DFT results

transition-state theory on RPBE//r2SCAN+rVV10 predicts that the reaction O-ZnEt* + H2O → O-Zn(OH)* + C2H6 (co-reactant's ligand exchange; following O-H* + ZnEt2 → O-ZnEt* + C2H6; the grafted Zn is bonded to two O of the surface) on amorphous InGaZnO4 with 6.9 OH per nm² (1.16 nm² cell) (remark: r2SCAN+rVV10 missed its lab check on barriers; one patch of a glass that a learned potential made; the barrier may be largely the molecule's release from another site) has a log10 of the number of barrier crossings per second per free site from the gas at 1 Torr, 100 °C of -21.3, a log10 of the number of barrier crossings per second per free site from the gas at 1 Torr, 200 °C of -16.8, a log10 of the number of barrier crossings per second per free site from the gas at 1 Torr, 300 °C of -13.8 and a log10 of the number of barrier crossings per second per free site from the gas at 1 Torr, 400 °C of -11.7.